[TASK] O-vacancy defect near the interface of an amorphous La2O3 film on amorphous HfO2, 0.4 Å into the amorphous HfO2 from interface 2, at a site bonded to 3 Hf + 1 La (remark: one site in one model; the same calculation in HSE06 missed its lab check): 0/-1 trap level above the valence band edge of amorphous La2O3 = 3.74 eV
[HISS] O vacancy decorated with NH near the interface of amorphous La2O3 on amorphous SiO2, 0.5 Å into the amorphous La2O3 from interface 1 (remark: one site in one model; a metastable level in HSE06; the passivant doesn't stay bonded at the defect; an unsure charge correction; its depth differs with its charge; the same calculation in HSE06 missed its lab check): +3/+2 trap level above the valence band edge of amorphous La2O3 = 2.25 eV